First-principles data

a-HfO₂ (6.7 OH/nm²), reaction O-H* + SiH3Cl → O-SiH3* + HCl, 1.19 nm² cell, gas at 10 Pa by transition-state theory on rev-vdW-DF2//r2SCAN+rVV10 (remark: not checked against measurements; one patch of a glass that a learned potential made; other bonds change too) => Arrhenius activation energy for desorption of the gaseous product at 250 °C 0.27 eV, log10 of the first-order rate constant for desorption of the gaseous product in s⁻¹ at 250 °C 12.6